{"formula": "Tb2Pd2Sn", "sg": "#127", "xc": "r²SCAN", "nearest-neighbour spacing d(Pd–Pd) [Å]": 2.76, "shortest Tb–Pd bond length [Å]": 2.84, "shortest Pd–Sn bond length [Å]": 3.02}
{"formula": "MnNi2PdPt", "sg": "P21/m", "xc": "r²SCAN", "orbital-resolved DOS at EF for Mn 3d (eV⁻¹ per Mn atom)": 0.21, "orbital-resolved DOS at EF for Ni 3d (eV⁻¹ per Ni atom)": 1.04, "orbital-resolved DOS at EF for Pd 4d (eV⁻¹ per Pd atom)": 0.37, "orbital-resolved DOS at EF for Pt 5d (eV⁻¹ per Pt atom)": 0.49}
{"formula": "Ni13Al2", "sg": "#2", "xc": "r²SCAN", "elastic stiffness C11 [GPa]": 309, "elastic stiffness C12 [GPa]": 166, "elastic stiffness C13 [GPa]": 138, "elastic stiffness C22 [GPa]": 304, "elastic stiffness C23 [GPa]": 139, "elastic stiffness C33 [GPa]": 332}
{"formula": "InGaTe3", "sg": "#14", "xc": "r²SCAN+rVV10", "Ga NQCC (absolute value) [MHz]": 10.9, "highest-frequency Ga NQR line [MHz]": 5.67}
{"formula": "BaIrZn3", "sg": "#129", "xc": "r²SCAN", "Re εr at 633 nm wavelength": 6.5, "absorptive part ε2 of the complex permittivity for 633 nm light": 3.9}
{"formula": "K2AgEuCl6", "sg": "#166", "xc": "r²SCAN+rVV10", "plasma energy ħω_p [eV]": 0.77, "√⟨v_F²⟩ [×10⁵ m/s]": 1.33, "ρλ [×10⁻¹⁶ Ω m²]": 125, "minimum unscreened plasma frequency [eV]": 0.75, "Drude plasma energy (maximum over directions) [eV]": 0.78, "ρλ along the most favorable axis [×10⁻¹⁶ Ω m²]": 124}
{"formula": "Fr2KInBr6", "sg": "#225", "xc": "r²SCAN+rVV10 shifted to the HSE06 gap", "long-wavelength refractive index": 1.77, "optical permittivity ε_opt": 3.14, "refractive index at 589 nm": 1.81, "Abbe no.": 29, "photon energy at which the direct absorption coefficient reaches 1 μm⁻¹ [eV]": 4.09, "computed excess of the optical onset over the energy gap [eV]": 0.35}
{"formula": "CuGePSe", "sg": "#160", "xc": "r²SCAN", "σ_abs/V for a small spherical nanoparticle in water at λ = 400–700 nm [μm²/μm³]": 7.0, "σ_abs/V for a small spherical nanoparticle in water at λ = 700–1350 nm [μm²/μm³]": 5.1}
{"formula": "C5H5Cs", "sg": "#62", "xc": "r²SCAN+rVV10", "rate of change of the band gap with pressure [meV/GPa]": -88.6, "computed band-gap deformation potential dE_g/d ln V [eV]": 1.12, "computed change in the smallest direct energy gap per unit volumetric strain [eV]": 1.10, "B [GPa]": 12.6}
{"formula": "Rb2EuMgBi2", "sg": "#115", "xc": "HSE", "computed E_gap [eV]": 1.00}
{"formula": "Ca2YMg3", "sg": "#123", "xc": "r²SCAN", "Vzz at the Ca nucleus [×10²¹ V/m²]": -0.50, "(Vxx − Vyy)/Vzz at the Ca site": 0.00, "Ca NQCC (absolute value) [MHz]": 0.495, "highest-frequency Ca NQR line [MHz]": 0.106, "Vzz at the Y nucleus [×10²¹ V/m²]": 2.56, "(Vxx − Vyy)/Vzz at the Y site": 0.00}
{"formula": "Dy6Zn23", "sg": "#225", "xc": "r²SCAN", "shear modulus μ [GPa]": 48.9, "elastic modulus (E) [GPa]": 123, "negative ratio of transverse to axial strain": 0.26, "theoretical density [g cm⁻³]": 8.37, "B [GPa]": 86.1, "A^U": 0.27}